Computed values

DFT-PBEsol run on intermetallic Zr₂Sn (112̄0) (space group #194), 10.0 Å thin film finished: specific surface energy = 1.50 J/m²
DFT-r2SCAN run on Cu₂GeSeTe₂ (100) (space group #44), 8.5 Å thin film finished: work function Φ = 5.09 eV
DFT-HSE06 run on BaPd5 (space group P6/mmm), Sr substituting for Ba, 1 in 6 finished: electronic density of states near the Fermi level (within about 0.4 eV) = 0.632 states/eV per atom
DFT-HSE06 run on 4H-SiC (space group P63mc), Ni substituting for Si (site 1 of 2), 6.25% Ni finished: calculated largest spacing between adjacent energy levels near the Fermi level = 1.068 eV, calculated E_gap (HOMO-LUMO) = 0.000 eV [expt.: undoped SiC (4H, P63mc): band gap 3.26 eV (below 5 K)]
PET-OMat-S (machine-learned potential) run on intermetallic CoAuIn₃ (112̄0) (space group #156), 4.5 Å thin film finished: specific surface energy = 0.62 J/m²
DFT-PBEsol run on ordered ScVGe₀.₅Si₀.₅ (space group #99) finished: electronic density of states near the Fermi level (within about 0.4 eV) = 0.830 states/eV per atom, spin polarization P close to the Fermi level = 0.36 %, largest local magnetic moment (spin contribution) = 0.153 Bohr magnetons
DFT-r2SCAN run on intermetallic HfPdIn (101̄0) (space group #189), 13.1 Å thin film finished: work function Φ = 4.25 eV
DFT-r2SCAN run on intermetallic Zr₃NbCo₈ (space group #8), neutral point defect Va(Zr) (next to 12 Co and 4 Zr), cell size N_atoms = 36 (remark: doubtful: the average over energy may be far from the value at the Fermi level itself, and can even change the other way) finished: electronic density of states near the Fermi level (within about 0.4 eV) = 1.274 states/eV per atom